Calculated properties

PBEsol + Landauer transport run on Al at the Σ7 (321)[-111] symmetric tilt grain boundary in bcc Mo, substituting for Mo, 2.69 solute atoms per nm² (remark: the same calculation in r2SCAN missed its lab check on pure metals' clean boundaries; may not be converged) finished: RA_doped − RA_clean = 0.277 fΩ m², specific resistance = 1.02 fΩ m², ⟨R⟩, average electron reflection probability = 55.6 %, conductance per area from the Landauer formula = 0.5473 ×10¹⁵ S/m²
PBEsol + Landauer transport run on Si at the Σ7 (21-30)[0001] symmetric tilt grain boundary in hcp Ru, substituting for Ru, 1.64 solute atoms per nm² (remark: the same calculation in r2SCAN missed its lab check on pure metals' clean boundaries; the solute changed the boundary's structure; may not be converged) finished: RA_doped − RA_clean = 0.109 fΩ m², specific resistance = 0.689 fΩ m², ⟨R⟩, average electron reflection probability = 50.1 %, conductance per area from the Landauer formula = 0.7278 ×10¹⁵ S/m²